Calculated properties

monoclinic BiGaSr4 (space group C2/c), (010) facet, 14.7 Å thin film / r²SCAN / density of states N(E) averaged over approximately EF ± 0.2 eV 0.553 states/eV per atom
rhombohedral Sb2STe2 (space group R-3m), Ge replacing Sb (Ge_Sb), sublattice concentration 1/14 / DFT-LDA (remark: doubtful: it includes the strain energy of another functional's geometry) / substitution energy 0.46 eV